Computed values

* tetragonal MgK2ZnH5F (No. 107): LDA (remark: doubtful: it includes the strain energy of another functional's geometry) mixing enthalpy with respect to Fm-3m MgK2ZnF6 and Fm-3m MgK2ZnH6 -6.745 meV atom⁻¹